Relaxed structures from a DFT study of interstitial H near the interface of ZrO2/SiO2 on Si(001)

They can include metastable forms and reference structures, such as a clean host or a free molecule. Learned potentials proposed many of the starting structures, and made any amorphous part.

A periodic cell (H5O130Si122Zr33, charge +1), relaxed in r2SCAN:
290
Lattice="10.8885 0 0 0 10.8885 0 1.0815 -0.3679 38.1182" pbc="T T T"
O 2.855 2.736 0.213
Si 4.038 3.856 0.28
O 8.319 8.117 0.273
Si 9.465 9.267 0.267
Si 1.59 1.732 0.413
Si 2.004 7.028 0.361
Si 4.107 9.381 0.411
Si 7.204 6.962 0.498
Si 7.519 1.796 0.55
Si 9.193 3.58 0.6
Si 2.831 0.046 1.623
Si 0.248 8.135 1.562
Si 8.482 0.022 1.732
Si 5.682 2.774 1.667
Si 3.028 5.456 1.742
Si 8.315 5.372 1.815
Si 5.632 8.191 1.757
Si 0.097 2.758 1.872
Si 4.273 1.371 2.977
Si 9.786 6.786 3.003
Si 1.531 9.525 3.002
Si 7.033 9.567 3.05
Si 1.561 4.148 3.075
Si 4.338 6.802 3.135
Si 9.778 1.292 3.207
Si 6.927 4.096 3.169
Si 5.627 0.021 4.402
Si 2.927 2.726 4.396
Si 2.907 8.185 4.409
Si 8.4 8.157 4.388
Si 8.344 2.701 4.469
Si 0.209 5.477 4.461
Si 5.638 5.458 4.549
Si 0.252 10.826 4.508
Si 1.598 1.36 5.8
Si 6.975 1.353 5.799
Si 4.247 4.072 5.814
Si 9.728 4.083 5.794
Si 1.563 6.835 5.795
Si 7.05 6.825 5.814
Si 4.281 9.537 5.776
Si 9.732 9.488 5.807
Si 8.355 -0.017 7.139
Si 2.941 0.005 7.185
Si 0.206 2.714 7.159
Si 5.628 2.719 7.166
Si 8.381 5.438 7.189
Si 2.902 5.459 7.16
Si 11.085 8.147 7.188
Si 5.653 8.178 7.162
Si 9.704 1.349 8.498
Si 4.301 1.368 8.541
Si 1.552 4.102 8.51
Si 6.989 4.071 8.521
Si 4.287 6.795 8.512
Si 1.56 9.515 8.52
Si 7.018 9.531 8.521
Si 9.731 6.797 8.554
Si 5.682 0.011 9.893
Si 11.042 -0.036 9.864
Si 8.334 2.692 9.892
Si 2.94 2.771 9.868
Si 5.635 5.43 9.9
Si 11.082 5.428 9.911
Si 2.937 8.162 9.889
Si 8.352 8.159 9.91
Si 1.545 1.369 11.099
Si 9.669 4.076 11.225
Si 1.568 6.799 11.24
Si 4.348 9.516 11.214
Si 7.004 1.342 11.316
Si 4.302 4.084 11.304
Si 6.978 6.797 11.256
Si 9.686 9.52 11.292
Si 2.96 0.074 12.428
Si 11.045 2.645 12.48
Si 8.322 5.438 12.635
Si 2.94 5.488 12.643
Si 11.087 8.147 12.609
Si 8.303 -0.059 12.731
Si 5.657 2.709 12.708
Si 5.666 8.165 12.669
Si 1.657 9.586 13.737
Si 1.511 4.022 13.764
Si 9.752 1.312 13.947
Si 4.255 1.289 13.975
Si 9.719 6.798 13.977
Si 6.99 4.094 14.081
Si 4.228 6.9 14.062
Si 6.978 9.465 14.194
Si 2.592 2.486 15.14
Si 10.924 5.168 15.142
Si 0.522 0.148 15.166
Si 3.245 8.747 15.243
Si 8.703 2.933 15.272
Si 5.069 10.38 15.291
Si 5.81 5.745 15.367
Si 8.221 7.83 15.517
O 1.529 1.344 15.632
O 9.827 4.057 15.696
O 7.033 6.745 15.755
H 0.834 5.799 16.21
O 3.032 3.288 16.465
O 11.113 10.143 16.493
O 8.162 2.158 16.589
H 5.351 -0.078 16.689
O 2.421 8.585 16.663
O 5.054 5.428 16.758
O 8.863 8.081 16.991
Si 1.213 9.31 17.514
O 6.479 3.609 17.855
Si 2.567 3.373 18.032
O 9.982 5.891 17.98
Si 7.83 2.738 18.088
O 1.046 3.986 18.084
Si 5.297 4.67 18.177
Si 9.739 7.474 18.247
O 11.186 8.199 18.222
O 9.217 3.468 18.532
O 2.637 1.897 18.646
O 1.891 10.292 18.573
O 3.815 4.207 18.671
Si 10.485 4.501 18.692
O 7.354 1.58 19.07
O 5.936 5.61 19.315
Si 1.944 0.727 19.514
O 8.975 7.731 19.658
O 11.338 1.265 19.841
O 6.575 10.131 20.038
O 10.744 4.798 20.237
Si 7.487 0.567 20.326
O 9.079 0.233 20.394
Si 6.412 5.262 20.839
O 2.676 0.388 20.884
Si 10.314 1.024 21.058
O 7.861 4.602 21.052
Si 9.228 8.038 21.253
H 4.645 1.624 21.399
Zr 5.974 8.874 21.437
O 5.343 4.216 21.483
O 6.41 6.727 21.537
O 10.464 8.956 21.499
O 3.299 5.795 21.709
O 7.164 1.197 21.763
O 9.986 2.433 21.854
Zr 9.733 4.489 21.873
O 4.12 8.265 21.861
O 9.357 6.639 22.12
O 7.911 8.656 22.076
O 2.893 3.195 22.166
Si 3.942 4.405 22.232
O 1.547 7.662 22.242
O 10.934 0.278 22.36
Si 3.037 7.21 22.434
Zr 3.304 1.056 22.651
O 5.287 10.392 22.688
Zr 0.721 9.258 23.149
O 11.322 4.813 23.183
Zr 7.614 6.701 23.394
O 2.601 9.965 23.378
Zr 6.605 0.908 23.661
O 1.632 1.831 23.7
O 4.954 2.039 23.807
O 3.89 4.634 23.886
O 6.498 5.074 23.913
Zr 10.477 1.56 23.989
O 8.886 4.909 23.983
O 8.442 2.062 24.088
O 3.372 7.245 24.106
O 5.897 7.691 24.063
Zr 1.904 3.808 24.177
Zr 4.409 9.276 24.274
O 10.691 -0.239 24.829
Zr 10.468 6.049 24.791
O 11.487 7.872 24.753
O 8.757 7.501 24.858
O 6.291 10.174 24.976
Zr 7.554 3.663 25.13
Zr 5.049 5.985 25.057
O 3.774 0.297 25.25
O 11.031 3.098 25.311
O 1.409 5.491 25.53
O 6.655 1.697 25.709
Zr 4.582 2.237 25.879
O 2.739 3.037 25.961
O 5.63 4.058 26.04
Zr 2.148 7.323 26.115
O 3.753 8.739 26.18
O 6.72 6.316 26.425
O 3.776 6.024 26.621
O 8.64 9.79 26.627
O 9.812 6.022 26.682
Zr 6.841 -0.199 26.871
Zr 8.327 7.618 26.869
Zr 10.557 10.448 26.888
O 1.517 0.811 27.031
O 8.034 3.776 27.049
O 1.314 9.144 27.012
Zr 3.074 10.47 27.055
O 9.965 1.495 27.152
Zr 0.96 2.76 27.199
O 4.774 0.878 27.517
O 6.524 8.843 27.707
Zr 6.519 4.928 27.992
O 10.006 7.966 28.136
O 1.867 6.845 28.18
O 10.437 3.952 28.327
O 7.328 1.126 28.36
O 2.287 3.747 28.441
O 4.935 3.64 28.549
Zr 8.932 2.51 28.551
Zr 3.365 5.473 28.61
O 8.051 6.197 28.665
Zr 9.992 5.899 28.86
O 5.218 6.39 28.989
O 2.845 9.635 29.033
O 10.642 10.355 29.026
Zr 0.863 8.539 29.125
Zr 5.638 1.868 29.351
Zr 5.807 8.324 29.538
O 0.877 1.896 29.555
O 7.314 3.473 29.567
O 5.438 10.485 29.855
O 3.74 1.499 30.05
O 11.058 6.99 30.292
Zr 2.354 2.959 30.353
O 9.247 1.869 30.477
O 2.88 5.118 30.523
O 7.413 8.195 30.568
Zr 3.621 10.35 30.694
Zr 10.895 0.495 30.762
O 9.562 4.652 30.93
O 4.467 8.47 31.11
O 0.982 9.392 31.058
O 5.865 2.494 31.434
Zr 7.934 3.248 31.567
O 1.967 0.892 31.805
O 1.072 3.695 31.866
Si 10.594 4.516 32.149
Si 7.713 8.423 32.135
O 3.534 3.399 32.243
O 7.093 4.955 32.27
Zr 11.173 7.907 32.306
O 9.177 7.886 32.441
O 9.883 0.069 32.484
O 2.427 7.233 32.455
O 7.442 9.972 32.504
Zr 2.533 5.197 32.622
Si 4.848 2.608 32.694
O 11.233 5.842 32.805
O 7.829 1.727 32.864
O 3.217 9.858 32.918
O 6.526 7.603 32.978
Si 8.408 0.249 33.11
O 4.271 1.146 33.128
Si 2.76 0.498 33.18
O 4.749 5.945 33.176
Zr 4.096 7.98 33.158
O 9.793 3.612 33.284
Si 6.394 5.951 33.289
O 5.452 3.328 34.042
O 11.228 8.723 34.15
O 1.934 0.795 34.511
O 2.413 5.198 34.614
O 8.265 0.057 34.745
O 7.202 5.832 34.714
Si 9.999 3.448 34.92
O 3.421 7.614 35.047
O 11.517 2.897 35.307
O 8.816 2.511 35.484
Si 5.122 2.803 35.549
O 9.653 4.91 35.519
O 9.269 7.469 35.476
Si 1.964 1.967 35.625
O 3.497 2.549 35.568
Si 2.438 6.449 35.623
Si 10.771 8.133 35.556
Si 7.823 1.248 35.731
O 6.212 1.585 35.737
Si 8.499 6.056 35.66
O 11.832 6.989 35.987
O 5.442 3.806 36.818
O 10.801 9.226 36.812
O 1.866 1.268 37.104
O 2.871 5.856 37.099
O 8.153 0.77 37.248
O 7.868 5.991 37.174
H 5.835 9.581 37.32
H 10.794 3.663 37.415
O 4.103 7.873 38.093

A periodic cell (H5O130Si122Zr33, charge -1), relaxed in r2SCAN:
290
Lattice="10.8885 0 0 0 10.8885 0 1.0815 -0.3679 38.1182" pbc="T T T"
O 2.86 2.721 0.181
O 8.315 8.108 0.24
Si 4.039 3.847 0.304
Si 9.463 9.259 0.29
Si 1.594 1.724 0.433
Si 1.999 7.025 0.389
Si 4.098 9.37 0.434
Si 7.2 6.96 0.518
Si 7.514 1.788 0.579
Si 9.184 3.568 0.624
Si 2.823 0.037 1.628
Si 0.241 8.129 1.56
Si 8.48 0.01 1.734
Si 5.676 2.766 1.668
Si 3.026 5.448 1.74
Si 8.305 5.37 1.817
Si 5.628 8.181 1.762
Si 0.1 2.749 1.873
Si 4.269 1.363 2.99
Si 9.781 6.779 3.017
Si 1.526 9.515 3.013
Si 1.557 4.143 3.089
Si 4.336 6.791 3.147
Si 7.028 9.561 3.064
Si 9.779 1.283 3.214
Si 6.923 4.088 3.177
Si 5.621 0.011 4.402
Si 2.922 2.72 4.393
Si 2.904 8.174 4.404
Si 8.396 8.151 4.386
Si 8.342 2.69 4.461
Si 0.207 5.472 4.46
Si 0.25 10.818 4.508
Si 5.637 5.45 4.551
Si 6.971 1.346 5.801
Si 1.597 1.353 5.805
Si 4.242 4.064 5.819
Si 9.724 4.075 5.796
Si 1.559 6.83 5.801
Si 7.048 6.819 5.822
Si 4.275 9.525 5.782
Si 9.726 9.482 5.812
Si 8.351 -0.023 7.132
Si 2.938 -0.003 7.179
Si 5.624 2.711 7.158
Si 11.09 2.707 7.151
Si 8.379 5.431 7.183
Si 2.898 5.453 7.152
Si 11.081 8.141 7.182
Si 5.649 8.17 7.156
Si 9.701 1.342 8.498
Si 4.298 1.36 8.541
Si 1.547 4.096 8.508
Si 6.985 4.063 8.521
Si 4.281 6.787 8.514
Si 1.555 9.508 8.522
Si 7.016 9.526 8.52
Si 9.729 6.789 8.555
Si 5.68 0.004 9.881
Si 11.038 -0.042 9.853
Si 8.33 2.686 9.878
Si 2.937 2.765 9.855
Si 5.632 5.422 9.888
Si 11.077 5.419 9.902
Si 2.933 8.154 9.879
Si 8.349 8.152 9.898
Si 1.54 1.366 11.094
Si 9.664 4.067 11.223
Si 1.563 6.789 11.238
Si 4.343 9.514 11.209
Si 7.001 1.337 11.31
Si 4.298 4.078 11.299
Si 6.975 6.789 11.251
Si 9.683 9.513 11.288
Si 2.958 0.071 12.404
Si 11.039 2.64 12.462
Si 8.317 5.433 12.617
Si 2.936 5.478 12.63
Si 11.084 8.142 12.594
Si 5.661 8.158 12.649
Si 8.3 -0.063 12.716
Si 5.653 2.702 12.693
Si 1.653 9.589 13.723
Si 1.508 4.008 13.76
Si 9.745 1.312 13.943
Si 4.248 1.282 13.963
Si 9.713 6.793 13.969
Si 6.985 4.088 14.076
Si 4.229 6.89 14.053
Si 6.974 9.457 14.181
Si 0.516 0.147 15.134
Si 2.589 2.469 15.123
Si 10.915 5.158 15.115
Si 3.24 8.738 15.211
Si 8.697 2.933 15.253
Si 5.809 5.742 15.342
Si 5.059 10.364 15.265
Si 8.212 7.825 15.494
O 1.527 1.332 15.64
O 9.82 4.056 15.704
O 7.027 6.74 15.765
H 0.821 5.789 16.189
O 3.035 3.267 16.46
O 11.093 10.138 16.467
O 8.166 2.162 16.59
O 2.414 8.581 16.643
H 5.328 -0.096 16.667
O 5.057 5.42 16.746
O 8.851 8.076 16.983
Si 1.202 9.311 17.472
O 6.487 3.615 17.875
Si 2.575 3.368 18.018
O 9.985 5.894 17.989
Si 7.838 2.74 18.079
O 1.054 3.983 18.089
Si 5.298 4.676 18.162
Si 9.737 7.481 18.227
O 11.181 8.209 18.211
O 9.223 3.469 18.544
O 1.874 10.301 18.535
O 2.645 1.903 18.664
O 3.818 4.208 18.664
Si 10.492 4.501 18.68
O 7.364 1.592 19.083
O 5.926 5.62 19.312
Si 1.929 0.719 19.488
O 8.982 7.735 19.655
O 11.33 1.276 19.828
O 6.579 10.135 20.039
O 10.75 4.797 20.233
Si 7.5 0.567 20.322
O 9.09 0.217 20.375
Si 6.41 5.273 20.828
O 2.623 0.345 20.872
Si 10.313 1.023 21.045
O 7.862 4.618 21.055
Si 9.238 8.04 21.245
H 4.631 1.626 21.408
Zr 5.984 8.885 21.439
O 5.351 4.231 21.49
O 6.411 6.736 21.536
O 10.476 8.952 21.504
O 3.31 5.811 21.709
O 7.214 1.174 21.778
O 9.982 2.433 21.845
Zr 9.737 4.493 21.858
O 4.128 8.278 21.867
O 9.365 6.642 22.121
O 7.921 8.656 22.074
O 2.881 3.223 22.161
Si 3.946 4.415 22.227
O 1.554 7.665 22.254
O 10.923 0.279 22.355
Si 3.047 7.222 22.44
Zr 3.32 1.069 22.576
O 5.297 10.396 22.693
Zr 0.735 9.272 23.149
O 11.319 4.815 23.184
Zr 7.617 6.703 23.387
O 2.614 9.962 23.398
Zr 6.6 0.925 23.652
O 1.621 1.85 23.681
O 4.951 2.048 23.831
O 3.895 4.644 23.884
O 6.501 5.08 23.921
Zr 10.484 1.574 23.974
O 8.887 4.921 23.989
O 8.444 2.085 24.093
O 3.38 7.252 24.113
O 5.904 7.695 24.069
Zr 1.911 3.808 24.167
Zr 4.411 9.292 24.279
O 10.7 -0.222 24.833
Zr 10.474 6.059 24.784
O 11.489 7.887 24.758
O 8.756 7.508 24.859
O 6.305 10.187 24.977
Zr 7.561 3.673 25.136
Zr 5.051 5.993 25.059
O 3.79 0.29 25.286
O 11.032 3.105 25.317
O 1.411 5.503 25.527
O 6.664 1.705 25.719
Zr 4.586 2.24 25.881
O 2.741 3.04 25.958
O 5.634 4.066 26.053
Zr 2.152 7.329 26.117
O 3.76 8.737 26.194
O 6.721 6.327 26.434
O 3.777 6.026 26.624
O 8.65 9.797 26.634
O 9.816 6.033 26.68
Zr 6.852 -0.184 26.867
Zr 8.333 7.624 26.868
Zr 10.568 10.458 26.887
O 1.529 0.816 27.044
O 1.321 9.151 27.022
O 8.04 3.785 27.058
Zr 3.086 10.47 27.072
O 9.973 1.501 27.165
Zr 0.966 2.766 27.194
O 4.787 0.887 27.534
O 6.525 8.861 27.713
Zr 6.523 4.935 27.997
O 10.01 7.971 28.142
O 1.87 6.849 28.183
O 10.446 3.961 28.329
O 7.338 1.134 28.369
O 2.292 3.751 28.441
Zr 8.94 2.52 28.561
O 4.939 3.653 28.565
Zr 3.369 5.477 28.615
O 8.057 6.203 28.669
Zr 9.998 5.907 28.863
O 5.22 6.403 28.992
O 10.649 10.361 29.031
Zr 0.866 8.544 29.135
O 2.854 9.635 29.052
Zr 5.645 1.874 29.359
Zr 5.806 8.336 29.543
O 0.878 1.904 29.565
O 7.32 3.48 29.575
O 5.448 10.5 29.874
O 3.742 1.505 30.052
O 11.064 6.991 30.294
Zr 2.358 2.966 30.358
O 9.253 1.875 30.483
O 2.882 5.122 30.525
O 7.411 8.198 30.572
Zr 3.63 10.359 30.711
Zr 10.899 0.5 30.77
O 9.567 4.656 30.933
O 4.474 8.48 31.118
O 0.977 9.395 31.068
O 5.865 2.506 31.44
Zr 7.937 3.255 31.578
O 1.969 0.893 31.81
O 1.074 3.698 31.871
Si 7.715 8.423 32.139
O 3.536 3.402 32.248
Si 10.596 4.518 32.156
O 7.095 4.962 32.27
Zr 11.177 7.912 32.326
O 9.179 7.885 32.433
O 9.884 0.075 32.489
O 2.43 7.236 32.457
O 7.448 9.972 32.506
Zr 2.535 5.198 32.637
Si 4.85 2.613 32.706
O 11.236 5.844 32.809
O 7.827 1.725 32.856
O 3.214 9.859 32.925
O 6.529 7.606 32.984
Si 8.409 0.252 33.12
O 4.273 1.142 33.115
Si 2.759 0.501 33.189
O 4.753 5.949 33.178
Zr 4.095 7.981 33.175
O 9.791 3.614 33.285
Si 6.398 5.953 33.299
O 5.452 3.328 34.052
O 11.216 8.73 34.157
O 1.932 0.797 34.515
O 2.422 5.205 34.617
O 8.261 0.062 34.748
O 7.204 5.831 34.718
Si 9.998 3.448 34.931
O 3.417 7.614 35.047
O 11.519 2.896 35.298
O 8.81 2.51 35.47
O 9.651 4.913 35.514
O 9.264 7.469 35.465
Si 1.965 1.965 35.642
O 3.495 2.55 35.551
Si 5.122 2.804 35.569
Si 2.437 6.449 35.643
Si 10.762 8.138 35.573
Si 7.822 1.247 35.75
O 6.21 1.58 35.731
Si 8.496 6.058 35.679
O 11.824 6.983 35.966
O 5.444 3.804 36.827
O 10.803 9.223 36.821
O 1.869 1.262 37.107
O 2.864 5.86 37.108
O 7.863 5.99 37.18
O 8.161 0.774 37.254
H 5.83 9.572 37.342
H 10.762 3.631 37.422
O 4.097 7.865 38.086

A periodic cell (H5O130Si122Zr33, net moment 1 μB), relaxed in r2SCAN:
290
Lattice="10.8885 0 0 0 10.8885 0 1.0815 -0.3679 38.1182" pbc="T T T"
O 2.866 2.728 0.158
O 8.329 8.109 0.219
Si 4.044 3.855 0.299
Si 9.469 9.268 0.288
Si 1.605 1.729 0.431
Si 2.013 7.042 0.398
Si 4.113 9.379 0.426
Si 7.212 6.966 0.516
Si 7.525 1.796 0.579
Si 9.198 3.577 0.615
Si 2.842 0.048 1.624
Si 0.255 8.148 1.56
Si 8.497 0.022 1.734
Si 5.689 2.782 1.662
Si 3.045 5.461 1.738
Si 8.326 5.382 1.812
Si 5.645 8.195 1.757
Si 0.117 2.764 1.867
Si 4.287 1.378 2.986
Si 9.799 6.795 3.013
Si 1.546 9.532 3.014
Si 1.575 4.158 3.085
Si 4.357 6.805 3.145
Si 7.046 9.574 3.061
Si 9.8 1.297 3.21
Si 6.942 4.102 3.172
Si 5.644 0.031 4.398
Si 2.945 2.739 4.389
Si 2.928 8.192 4.402
Si 8.418 8.169 4.383
Si 8.365 2.709 4.455
Si 0.231 5.493 4.455
Si 5.663 5.469 4.548
Si 0.274 10.84 4.508
Si 1.623 1.376 5.803
Si 6.997 1.366 5.796
Si 4.268 4.084 5.816
Si 9.749 4.095 5.79
Si 1.584 6.849 5.798
Si 7.074 6.84 5.82
Si 4.301 9.547 5.778
Si 9.75 9.502 5.809
Si 8.379 0.002 7.129
Si 0.232 2.734 7.146
Si 2.928 5.477 7.149
Si 2.969 0.023 7.176
Si 5.655 2.735 7.153
Si 8.411 5.455 7.178
Si 0.222 8.165 7.178
Si 5.679 8.196 7.152
Si 4.333 1.385 8.539
Si 9.734 1.368 8.491
Si 1.579 4.121 8.508
Si 7.017 4.09 8.514
Si 4.311 6.816 8.508
Si 1.587 9.535 8.515
Si 7.044 9.553 8.52
Si 9.762 6.814 8.554
Si 11.075 -0.011 9.845
Si 5.71 0.031 9.887
Si 8.367 2.716 9.869
Si 2.976 2.794 9.852
Si 5.666 5.454 9.878
Si 11.118 5.452 9.902
Si 2.968 8.188 9.874
Si 8.385 8.185 9.893
Si 1.586 1.389 11.089
Si 9.704 4.094 11.215
Si 1.605 6.828 11.239
Si 7.005 6.827 11.24
Si 4.369 9.544 11.219
Si 7.042 1.37 11.303
Si 4.336 4.116 11.292
Si 9.724 9.546 11.28
Si 2.986 0.097 12.426
Si 11.093 2.671 12.448
Si 2.989 5.527 12.631
Si 8.357 5.474 12.591
Si 11.129 8.186 12.594
Si 8.346 -0.028 12.707
Si 5.694 2.74 12.679
Si 5.694 8.189 12.655
Si 1.557 4.054 13.74
Si 1.687 9.616 13.769
Si 9.81 1.335 13.927
Si 9.747 6.834 13.946
Si 4.296 1.327 13.958
Si 7.028 4.138 14.048
Si 4.273 6.929 14.085
Si 7.015 9.498 14.169
Si 2.641 2.526 15.104
Si 10.96 5.207 15.084
Si 0.569 0.195 15.18
Si 8.759 2.985 15.175
Si 3.296 8.791 15.252
Si 5.113 10.415 15.265
Si 5.871 5.777 15.354
Si 8.254 7.87 15.471
O 1.578 1.399 15.63
O 9.867 4.102 15.681
O 7.083 6.78 15.796
H 0.856 5.84 16.166
O 8.217 2.193 16.501
O 3.066 3.307 16.465
O 11.204 10.268 16.583
H 5.393 -0.043 16.665
O 2.507 8.686 16.719
O 5.145 5.416 16.77
O 8.927 8.16 16.948
Si 1.296 9.395 17.562
O 6.441 3.474 17.869
Si 7.886 2.749 17.978
Si 2.569 3.408 18.004
O 10.03 5.976 17.986
O 1.062 4.051 18.078
Si 5.325 4.615 18.154
Si 9.789 7.564 18.198
O 11.236 8.282 18.248
O 9.206 3.562 18.47
Si 10.493 4.561 18.641
O 2.562 1.955 18.681
O 3.83 4.212 18.672
O 1.962 10.301 18.722
O 7.595 1.527 18.972
O 6.016 5.467 19.343
Si 1.969 0.777 19.6
O 8.998 7.809 19.617
O 11.306 1.186 19.934
O 10.703 4.78 20.221
O 6.524 10.319 20.204
Si 7.469 0.695 20.321
O 8.97 0.333 20.785
Si 6.387 5.122 20.883
O 2.79 0.621 20.971
Si 10.347 1.052 21.204
O 7.788 4.358 21.187
Si 9.184 8.033 21.223
Zr 5.923 8.706 21.229
H 7.166 2.594 21.52
O 5.25 4.121 21.503
O 6.878 1.651 21.575
O 6.364 6.593 21.562
O 10.37 8.982 21.597
O 3.303 5.821 21.721
Zr 9.781 4.528 21.896
O 10.057 2.47 21.995
O 9.299 6.6 22.047
O 7.831 8.569 22.017
O 4.125 8.324 22.082
O 1.542 7.714 22.229
O 2.835 3.182 22.261
Si 3.877 4.405 22.279
O 11.006 0.305 22.473
Si 3.003 7.209 22.489
O 5.001 -0.172 22.719
Zr 3.208 1.056 22.875
O 11.329 4.857 23.229
Zr 11.541 9.241 23.214
Zr 7.585 6.71 23.398
O 2.503 10.009 23.487
Zr 6.427 0.957 23.734
O 1.575 1.827 23.893
O 4.9 2.194 23.851
O 3.825 4.678 23.917
O 6.473 5.071 23.887
O 8.325 2.036 24.033
O 8.868 4.9 24.001
Zr 10.416 1.566 24.112
O 3.314 7.212 24.146
Zr 4.457 9.254 24.148
O 5.892 7.633 24.176
Zr 1.875 3.824 24.27
O 11.448 7.818 24.769
Zr 10.425 6 24.886
O 8.746 7.457 24.892
O 6.273 10.151 24.906
O 10.59 10.617 24.868
Zr 7.508 3.668 25.093
Zr 5.026 5.974 25.083
O 3.762 0.436 25.271
O 10.95 3.159 25.373
O 1.39 5.485 25.613
O 6.569 1.65 25.741
O 2.704 3.061 26.041
O 5.619 4.079 25.991
Zr 4.562 2.281 26.133
Zr 2.14 7.342 26.1
O 3.716 8.782 26.084
O 6.716 6.249 26.453
O 3.767 6.049 26.66
O 8.575 9.729 26.653
O 9.764 5.98 26.756
Zr 8.281 7.568 26.91
Zr 10.485 10.414 26.926
Zr 6.756 10.612 26.871
O 1.458 0.798 27.018
O 7.996 3.714 27.023
O 1.254 9.12 27.004
Zr 3.021 10.451 27.005
O 9.914 1.474 27.116
Zr 0.926 2.743 27.265
O 4.779 0.677 27.57
O 6.447 8.768 27.715
Zr 6.471 4.83 27.974
O 1.851 6.878 28.2
O 9.94 7.934 28.194
O 4.983 3.284 28.257
O 7.336 1.008 28.354
O 10.387 3.913 28.366
Zr 8.879 2.461 28.543
O 2.279 3.743 28.481
Zr 3.26 5.51 28.634
O 7.98 6.133 28.7
Zr 9.918 5.857 28.938
O 5.183 6.247 29.014
O 2.793 9.63 29.006
O 10.589 10.347 29.044
Zr 11.697 8.522 29.147
Zr 5.651 1.7 29.403
O 0.876 1.871 29.54
O 7.26 3.407 29.558
Zr 5.765 8.222 29.561
O 5.429 10.421 29.92
O 3.719 1.447 30.052
O 11.054 6.949 30.304
Zr 2.349 2.92 30.393
O 9.235 1.863 30.468
O 2.922 5.061 30.552
O 7.376 8.151 30.576
Zr 3.568 10.295 30.689
Zr 10.873 0.488 30.782
O 9.525 4.653 30.936
O 4.391 8.388 31.065
O 0.953 9.373 31.063
O 5.816 2.491 31.432
Zr 7.896 3.231 31.58
O 1.945 0.872 31.808
O 1.034 3.682 31.847
Si 7.693 8.389 32.143
Si 10.558 4.498 32.159
O 3.483 3.341 32.292
O 7.063 4.938 32.263
Zr 11.163 7.883 32.347
O 9.161 7.852 32.419
O 9.855 0.064 32.485
O 2.4 7.193 32.466
O 7.432 9.939 32.499
Si 4.824 2.574 32.722
Zr 2.504 5.159 32.668
O 7.785 1.69 32.825
O 11.206 5.814 32.823
O 3.187 9.822 32.888
O 6.497 7.578 32.978
Si 8.378 0.226 33.122
O 4.268 1.091 33.114
Si 2.748 0.468 33.185
O 4.729 5.916 33.188
Zr 4.069 7.943 33.182
O 9.756 3.582 33.273
Si 6.374 5.922 33.309
O 5.445 3.298 34.048
O 11.196 8.72 34.152
O 1.928 0.762 34.513
O 2.405 5.189 34.634
O 8.23 0.048 34.745
O 7.197 5.81 34.712
Si 9.981 3.423 34.927
O 3.396 7.598 35.035
O 11.504 2.863 35.27
O 9.252 7.455 35.448
O 3.482 2.535 35.53
O 8.784 2.492 35.452
O 9.643 4.896 35.494
Si 1.955 1.94 35.638
Si 5.109 2.789 35.576
Si 10.743 8.134 35.579
O 6.191 1.561 35.739
Si 8.49 6.042 35.679
Si 2.418 6.438 35.66
Si 7.803 1.23 35.762
O 11.806 6.974 35.956
O 5.438 3.807 36.812
O 10.799 9.226 36.809
O 1.869 1.253 37.105
O 2.858 5.869 37.119
O 7.868 5.983 37.179
O 8.165 0.767 37.258
H 5.842 9.58 37.331
H 10.77 3.634 37.407
O 4.113 7.873 38.069
